adsorption layer of NH on the (210) facet of TiSi (silicon termination, cell edges b < c < a), in-plane cell area 0.97 nm² by rev-vdW-DF2 → φ (coverage 1.0 nm⁻²) 4.30 eV, q_Bader per adsorbate (average, 1.0 nm⁻²) -1.32 e, φ (coverage 4.1 nm⁻²) 3.48 eV, q_Bader per adsorbate (average, 4.1 nm⁻²) -1.33 e, φ (coverage 6.2 nm⁻²) 3.10 eV, q_Bader per adsorbate (average, 6.2 nm⁻²) -1.35 e
BH overlayer on Ir(211), in-plane cell area 1.09 nm² by rev-vdW-DF2 → φ (coverage 11.0 nm⁻²) 5.70 eV, q_Bader per adsorbate (average, 11.0 nm⁻²) 0.24 e, φ (coverage 16.4 nm⁻²) 5.23 eV, q_Bader per adsorbate (average, 16.4 nm⁻²) 0.24 e, φ (coverage 18.3 nm⁻²) 5.08 eV, q_Bader per adsorbate (average, 18.3 nm⁻²) 0.22 e
single Fe atom on free-standing monolayer 1H-TaS₂ with one S of the top layer substituted by O, adsorbed state reached from the upper face, periodic substrate layer of 48 atoms by rev-vdW-DF2 → vacuum level on the atom's side minus Fermi level 5.71 eV
WC [No. 187], freestanding [10-10]-oriented nanowire, 0.65 nm in diameter,, wire stoichiometry W₈C₈, 16 atoms in the 1D unit cell by PBEsol on rescaled r2SCAN geometries (remark: this method missed its lab check on elements' work functions; counted from a Fermi level inside its gap) → workfunction ϕ 4.46 eV
pseudomorphic Au on W(110), 2 monolayers by r2SCAN+rVV10 → electronic work function (EWF) 5.08 eV, shortest adlayer–W(substrate) interatomic distance, first adlayer 2.85 Å, Bader charge q per atom, first atomic layer -0.26 e, layer-resolved Hirshfeld spin moment per atom of the top layer, absolute value 0.00 μ_B, E_d − E_F of the surface layer -3.80 eV
layer of Br adatoms on ScSi(010) with Sc/Si termination (c < a < b setting), in-plane cell area 1.16 nm² by rev-vdW-DF2 (remark: the program warned about an electronic state) → φ (coverage 0.9 nm⁻²) 3.47 eV, q_Bader per adsorbate (average, 0.9 nm⁻²) -0.74 e, φ (coverage 2.6 nm⁻²) 4.33 eV, q_Bader per adsorbate (average, 2.6 nm⁻²) -0.70 e, φ (coverage 3.4 nm⁻²) 4.62 eV, q_Bader per adsorbate (average, 3.4 nm⁻²) -0.68 e
pseudomorphic Fe on fcc Co(111), 3 monolayers by r2SCAN+rVV10 → electronic work function (EWF) 5.32 eV, shortest adlayer–Co(substrate) interatomic distance, first adlayer 2.50 Å, Bader charge q per atom, first atomic layer 0.06 e, layer-resolved Hirshfeld spin moment per atom of the top layer, absolute value 2.81 μ_B, E_d − E_F of the surface layer -1.05 eV
CO overlayer on Mo(321), in-plane cell area 1.11 nm² by rev-vdW-DF2 → φ (coverage 0.9 nm⁻²) 4.61 eV, q_Bader per adsorbate (average, 0.9 nm⁻²) -1.12 e, φ (coverage 5.4 nm⁻²) 5.45 eV, q_Bader per adsorbate (average, 5.4 nm⁻²) -1.11 e, φ (coverage 7.2 nm⁻²) 5.71 eV, q_Bader per adsorbate (average, 7.2 nm⁻²) -0.92 e
an adlayer of CH3O on Al/Co-terminated CoAl(110), 0.91 nm² cell by rev-vdW-DF2 → φ (coverage 6.6 nm⁻²) 2.61 eV, q_Bader per adsorbate (average, 6.6 nm⁻²) -0.87 e, φ (coverage 7.7 nm⁻²) 2.49 eV, q_Bader per adsorbate (average, 7.7 nm⁻²) -0.87 e, φ (coverage 8.8 nm⁻²) 2.35 eV, q_Bader per adsorbate (average, 8.8 nm⁻²) -0.87 e
pseudomorphic Rh on clean Ti-terminated TiN(111), film thickness of 2 monolayers by r2SCAN+rVV10 (remark: the slab's magnetism may be an artefact) → electronic work function (EWF) 4.77 eV, shortest adlayer–Ti(substrate) interatomic distance, first adlayer 2.63 Å, Bader charge q per atom, first atomic layer -0.62 e, layer-resolved Hirshfeld spin moment per atom of the top layer, absolute value 1.34 μ_B, E_d − E_F of the surface layer -1.52 eV
CH₃O overlayer on Ru(0001), in-plane cell area 1.02 nm² by rev-vdW-DF2 → φ (coverage 8.8 nm⁻²) 3.33 eV, q_Bader per adsorbate (average, 8.8 nm⁻²) -0.51 e, φ (coverage 9.8 nm⁻²) 3.36 eV, q_Bader per adsorbate (average, 9.8 nm⁻²) -0.49 e, φ (coverage 10.8 nm⁻²) 3.43 eV, q_Bader per adsorbate (average, 10.8 nm⁻²) -0.49 e
Ag grown pseudomorphically on the clean (100) surface of cubic TaN, film thickness 1 ML by r2SCAN+rVV10 (remark: depends on the slab's thickness, as the crystal is unstable; a soft, vacancy-free slab, unlike the real crystal; the slab's layers can slide, which moves energies by 0.2 eV) → electronic work function (EWF) 4.21 eV, shortest adlayer–N(substrate) interatomic distance, first adlayer 2.91 Å, Bader charge q per atom, first atomic layer -0.13 e, layer-resolved Hirshfeld spin moment per atom of the top layer, absolute value 0.00 μ_B, E_d − E_F of the surface layer -3.98 eV
Cu(110) + 11.2 N/nm² (adsorbed on the bare surface), surface area of 0.72 nm² per cell by RPBE//r2SCAN+rVV10 (remark: a rebuilt layer, which a real surface needn't reach; r2SCAN+rVV10 missed its lab check on level shifts) → electronic work function 4.53 eV, ΔΦ relative to the unmodified surface 0.24 eV
IrAl [No. 221], freestanding [110]-oriented nanowire, 0.8 nm in diameter,, wire stoichiometry Al₈Ir₈, 16 atoms in the 1D unit cell by RPBE on rescaled r2SCAN geometries (remark: this method missed its lab check on elements' work functions) → workfunction ϕ 4.36 eV
adsorbed layer of Cl atoms on Hf/N-terminated HfN(100), in-plane cell area 1.03 nm² by rev-vdW-DF2 (remark: the program warned about an electronic state) → φ (coverage 1.0 nm⁻²) 3.58 eV, q_Bader per adsorbate (average, 1.0 nm⁻²) -0.73 e, φ (coverage 1.9 nm⁻²) 4.29 eV, q_Bader per adsorbate (average, 1.9 nm⁻²) -0.71 e, φ (coverage 3.9 nm⁻²) 5.19 eV, q_Bader per adsorbate (average, 3.9 nm⁻²) -0.64 e
Cu on Rh(111) in pseudomorphic registry, film thickness 1 ML by r2SCAN+rVV10 (remark: the slab's magnetism may be an artefact) → electronic work function (EWF) 4.81 eV, shortest adlayer–Rh(substrate) interatomic distance, first adlayer 2.59 Å, Bader charge q per atom, first atomic layer 0.06 e, layer-resolved Hirshfeld spin moment per atom of the top layer, absolute value 0.00 μ_B, E_d − E_F of the surface layer -2.18 eV